Calculated properties

Compound & Space group & Case & Theory & Remark & Result \\
\hline
monoclinic zirconium dioxide & - & (Ti_{Zr} + O_{i}) complex, charge 0, atom: Zr with 8 O at 2.08 to 2.29 Å, 2.2 Å from the defect & HSE06 ΔSCF on r2SCAN geometries & such values missed their lab check, which had only other elements & core-level Zr 3d binding-energy shift (relative to the perfect crystal) 0.17 eV \\
bixbyite In2O3 & Ia-3 & Al on In's site next to N on O's site, charge 0, spin 1/2, on the In site with 6 O at a mean 2.18 Å, about C1 symmetry, nucleus: In with 5 O at 2.11 to 2.22 Å and 1 N at 2.47 Å, 2.47 Å from the atom with the most spin & r2SCAN on HSE06 geometries & - & quadrupole coupling eQVzz/h of ¹¹⁵In -144 MHz; net spin on the atom (in its Voronoi cell) 0.016 electrons \\